DFT results

With rev-vdW-DF2, we obtain for CCHCHCC adsorbed on Al/Sc-terminated Al3Sc(111) a minimum bond length from adsorbed-species carbon to surface aluminum of 2.00 Å, a minimum bond length from adsorbed-species carbon to surface scandium of 2.17 Å, a longest carbon-carbon bond length in the adsorbate of 1.41 Å and a longest C–H bond in the adsorbed species of 1.10 Å.